Calculated properties

At the rVV10 level, monoclinic Mo2W2Se7S [Cm, #8] (-0.5% [001] uniaxial strain) (remark: without LO-TO splitting) shows an ω_max(Γ) of 385 cm^-1.

According to PET-MAD-S 1.6 (machine-learned potential), SrAuP [P-6m2] has a GH of 41.05 GPa, a Hill Young's modulus EH of 101.6 GPa, a C11 of 145.9 GPa, a C12 of 44.98 GPa, a C13 of 32.52 GPa and a C33 of 88.28 GPa.